{"formula": "Cu2NiO3", "sg": "Pmmn, No. 59", "xc": "r2SCAN+U", "mass density [g/cm³]": 6.59, "energy relative to competing phases [meV per atom]": 47}
{"formula": "Cu2ZnGeTe2S2", "sg": "P2_12_12, No. 18", "xc": "r2SCAN+rVV10", "mass density [g/cm³]": 5.46, "energy relative to competing phases [meV per atom]": 78, "cohesion energy [eV atom⁻¹]": 3.47}